Simulation summary

Formula, Space group, System, Method, Remark, Result
corundum (Al2O3), -, "In at the Al position (In_Al), net spin moment: 1 μB for charge +1, 0 μB for charge 0", HISS, "from an extrapolated curve; such barriers missed their lab check, and real ones can be far lower", classical capture barrier from the configuration-coordinate curves (hole capture at charge 0) 0.09 eV; Marcus capture barrier (hole capture at charge 0) 0.10 eV
β-Si3N4, -, "H–vacancy complex (H_i–V_Si), net spin moment: 1 μB for charge -2, 0 μB for charge -3", HSE, "one charge is never the lowest (negative U); such barriers missed their lab check, and real ones can be far lower", classical capture barrier from the configuration-coordinate curves (electron capture at charge -2) 1.77 eV; Marcus capture barrier (electron capture at charge -2) 2.34 eV; Marcus capture barrier (hole capture at charge -3) 0.76 eV
zincblende BN, -, "Mn at the B position (Mn_B), M_tot = 1 μ_B at q = +1, M_tot = 2 μ_B at q = 0, metastable state at q = 0", DD-r²SCAN, "a lower electronic state was found; a real capture probably passes through an excited state; such barriers missed their lab check, and real ones can be far lower", classical capture barrier from the configuration-coordinate curves (hole capture at charge 0) 1.42 eV; Marcus capture barrier (hole capture at charge 0) 1.15 eV
GaN, -, "Mg–Li complex (Mg_Ga–Li_Ga), M_tot = 1 μ_B at q = 0, M_tot = 2 μ_B at q = -1, metastable state at q = 0", HSE, "may be a broken-symmetry spin state; the carrier's state changes on the way, so the curve is extrapolated; the carrier changes its orbital on the way; from an extrapolated curve; such barriers missed their lab check, and real ones can be far lower", classical capture barrier from the configuration-coordinate curves (electron capture at charge 0) 1.86 eV; Marcus capture barrier (electron capture at charge 0) 2.14 eV
ordered Hf0.5Zr0.5O2, Pc, "H–W complex (H_i–W_Hf), M_tot = 2 μ_B at q = -1, M_tot = 1 μ_B at q = -2, metastable state at q = -1", HISS, "such barriers missed their lab check, and real ones can be far lower", classical capture barrier from the configuration-coordinate curves (electron capture at charge -1) 0.01 eV; Marcus capture barrier (electron capture at charge -1) 0.01 eV
monoclinic ZrO2, P21/c, "Ir on Zr's site, net spin 0 μB at charge -1 and 1 μB at charge -2", r²SCAN, "a lower electronic state was found; one charge is never the lowest (negative U); one vibration describes it poorly; the carrier changes its orbital on the way; from an extrapolated curve; such barriers missed their lab check, and real ones can be far lower", classical capture barrier from the configuration-coordinate curves (electron capture at charge -1) 0.78 eV; Marcus capture barrier (electron capture at charge -1) 0.38 eV
hexagonal La2O3, P-3m1, "C on O's site, net spin 1 μB at charge +5 and 0 μB at charge +4, in a metastable form at charge +4", r²SCAN, "one charge is never the lowest (negative U); an unsure charge correction; the host also self-traps holes; from an extrapolated curve; such barriers missed their lab check, and real ones can be far lower", classical capture barrier from the configuration-coordinate curves (hole capture at charge +4) 0.01 eV
rutile (TiO2), -, "Cu at the Ti position (Cu_Ti), net spin moment: 3 μB for charge 0, 2 μB for charge -1", HISS, "the same atoms are lower as another defect; a real capture probably passes through an excited state; depends on the cell's size; the host also self-traps holes; from an extrapolated curve; such barriers missed their lab check, and real ones can be far lower", classical capture barrier from the configuration-coordinate curves (hole capture at charge -1) 0.05 eV; Marcus capture barrier (hole capture at charge -1) 0.03 eV
baddeleyite-type HfO2, -, "vacancy–Mg complex (V_O–Mg_Hf), on O bonded to 3 Hf at 2.08 Å on average, magnetization 0 μB per cell at charge 0 and 1 μB per cell at charge -1, not the lowest-energy form at charge 0", HSE, "from an extrapolated curve; such barriers missed their lab check, and real ones can be far lower", classical capture barrier from the configuration-coordinate curves (electron capture at charge 0) 0.00 eV
CdTe, -, "Te self-interstitial (Te_i), net spin moment: 0 μB for charge +2, 1 μB for charge +1", HISS, "the same atoms are lower as another defect; one vibration describes it poorly; such barriers missed their lab check, and real ones can be far lower", classical capture barrier from the configuration-coordinate curves (hole capture at charge +1) 0.47 eV
4H-SiC, P63mc, "F–Cl complex (F_i–Cl_C), hexagonal C site, spin moment 1 μB in charge state +1 and 0 μB in charge state 0", HSE, "from an extrapolated curve; such barriers missed their lab check, and real ones can be far lower", classical capture barrier from the configuration-coordinate curves (hole capture at charge 0) 2.15 eV
Si, -, "Ge–Au complex (Ge_Si–Au_Si), M_tot = 3 μ_B at q = 0, M_tot = 2 μ_B at q = -1, metastable state at q = -1", HSE, "the spin is unsure; the pair isn't bound at some charges; from an extrapolated curve; such barriers missed their lab check, and real ones can be far lower", classical capture barrier from the configuration-coordinate curves (electron capture at charge 0) 0.11 eV; classical capture barrier from the configuration-coordinate curves (hole capture at charge -1) 0.65 eV
rutile SnO2, P42/mnm, "Re on Sn's site, net spin 0 μB at charge +3 and 1 μB at charge +2", DD-r²SCAN, "such barriers missed their lab check, and real ones can be far lower", classical capture barrier from the configuration-coordinate curves (electron capture at charge +3) 1.28 eV; Marcus capture barrier (electron capture at charge +3) 1.26 eV; classical capture barrier from the configuration-coordinate curves (hole capture at charge +2) 0.01 eV; Marcus capture barrier (hole capture at charge +2) 0.01 eV
alpha-quartz SiO2, P3221, "Zr–S complex (Zr_Si–S_O), net spin moment: 1 μB for charge -1, 0 μB for charge -2", HSE, "it has rearranged away from the named sites; a lower electronic state was found; one vibration describes it poorly; such barriers missed their lab check, and real ones can be far lower", classical capture barrier from the configuration-coordinate curves (electron capture at charge -1) 0.52 eV; Marcus capture barrier (electron capture at charge -1) 0.25 eV
C, Fd-3m, "substitutional Cl atom (Cl_C), net spin moment: 2 μB for charge -1, 1 μB for charge -2", HISS, "such barriers missed their lab check, and real ones can be far lower", classical capture barrier from the configuration-coordinate curves (electron capture at charge -1) 0.00 eV; Marcus capture barrier (electron capture at charge -1) 0.00 eV
tetragonal SrTiO3, I4/mcm, "Tc at the Ti position (Tc_Ti), net spin moment: 2 μB for charge +1, 3 μB for charge 0", HISS, "depends on the cell's size; may include a distortion of the host itself; such barriers missed their lab check, and real ones can be far lower", classical capture barrier from the configuration-coordinate curves (electron capture at charge +1) 0.31 eV; Marcus capture barrier (electron capture at charge +1) 0.32 eV; Marcus capture barrier (hole capture at charge 0) 0.13 eV
GaAs, -, "interstitial Ru atom (Ru_i), net spin moment: 1 μB for charge +1, 2 μB for charge 0", HISS, "such barriers missed their lab check, and real ones can be far lower", classical capture barrier from the configuration-coordinate curves (electron capture at charge +1) 1.35 eV; Marcus capture barrier (electron capture at charge +1) 0.90 eV; Marcus capture barrier (hole capture at charge 0) 0.31 eV
beta-Ga2O3, C2/m, "Au at the Ga position (Au_Ga), Ga site with O coordination number 6 and average bond distance 2.00 Å, supercell moment 1 μB for charge +1, 0 μB for charge 0", r²SCAN, "the host also self-traps holes; from an extrapolated curve; such barriers missed their lab check, and real ones can be far lower", classical capture barrier from the configuration-coordinate curves (hole capture at charge 0) 0.05 eV
InP, -, "As at the In position (As_In), net spin moment: 1 μB for charge +1, 0 μB for charge 0", HISS, "from an extrapolated curve; such barriers missed their lab check, and real ones can be far lower", classical capture barrier from the configuration-coordinate curves (electron capture at charge +1) 0.18 eV
bixbyite In2O3, -, "O–H complex (O_i–H_i), M_tot = 1 μ_B at q = +2, M_tot = 0 μ_B at q = +1, metastable state at q = +1", DD-r²SCAN, "the pair isn't bound at some charges; the host also self-traps holes; such barriers missed their lab check, and real ones can be far lower", classical capture barrier from the configuration-coordinate curves (hole capture at charge +1) 0.01 eV; Marcus capture barrier (hole capture at charge +1) 0.02 eV
ZnO, -, "Ir at the Zn position (Ir_Zn), net spin moment: 0 μB for charge +3, 1 μB for charge +2", HISS, "the carrier changes its orbital on the way; from an extrapolated curve; such barriers missed their lab check, and real ones can be far lower", classical capture barrier from the configuration-coordinate curves (electron capture at charge +3) 0.22 eV
AlN, -, "vacancy–vacancy complex (V_N–V_Al), net spin moment: 1 μB for charge -1, 0 μB for charge -2", HSE, "the carrier changes its orbital on the way; such barriers missed their lab check, and real ones can be far lower", classical capture barrier from the configuration-coordinate curves (electron capture at charge -1) 0.70 eV; Marcus capture barrier (electron capture at charge -1) 0.99 eV; Marcus capture barrier (hole capture at charge -2) 0.55 eV
cubic BAs, F-43m, "Ge on B's site, net spin 0 μB at charge +1 and 1 μB at charge 0", r²SCAN, "one charge would lose its carrier to a band; such barriers missed their lab check, and real ones can be far lower", classical capture barrier from the configuration-coordinate curves (electron capture at charge +1) 0.02 eV; Marcus capture barrier (electron capture at charge +1) 0.02 eV
InGaZnO4, P2/m, "W on In's site next to a vacancy of Zn, with its cations ordered, on the In site with 6 O neighbours at a mean 2.19 Å, net spin 1 μB at charge +2 and 0 μB at charge +1", HSE, "the carrier changes its orbital on the way; such barriers missed their lab check, and real ones can be far lower", classical capture barrier from the configuration-coordinate curves (electron capture at charge +2) 0.34 eV; Marcus capture barrier (electron capture at charge +2) 0.46 eV; classical capture barrier from the configuration-coordinate curves (hole capture at charge +1) 0.17 eV; Marcus capture barrier (hole capture at charge +1) 0.13 eV
cubic Y2O3, -, "Zn at the Y position (Zn_Y), Y site with O coordination number 6 and average bond distance 2.28 Å, supercell moment 0 μB for charge -1, 1 μB for charge -2", HISS, "it has rearranged away from the named sites; one charge is never the lowest (negative U); one vibration describes it poorly; from an extrapolated curve; such barriers missed their lab check, and real ones can be far lower", classical capture barrier from the configuration-coordinate curves (electron capture at charge -1) 0.38 eV; Marcus capture barrier (electron capture at charge -1) 0.38 eV
MgO, Fm-3m, "B on Mg's site, net spin 0 μB at charge +1 and 1 μB at charge 0", HSE, "from an extrapolated curve; such barriers missed their lab check, and real ones can be far lower", classical capture barrier from the configuration-coordinate curves (electron capture at charge +1) 0.14 eV; Marcus capture barrier (electron capture at charge +1) 0.15 eV; Marcus capture barrier (hole capture at charge 0) 1.88 eV
AlAs, -, "Al vacancy (V_Al), M_tot = 2 μ_B at q = +1, M_tot = 3 μ_B at q = 0, metastable state at q = +1", r²SCAN, "the same atoms are lower as another defect; may be a broken-symmetry spin state; the spin is unsure; one charge would lose its carrier to a band; such barriers missed their lab check, and real ones can be far lower", classical capture barrier from the configuration-coordinate curves (hole capture at charge 0) 0.13 eV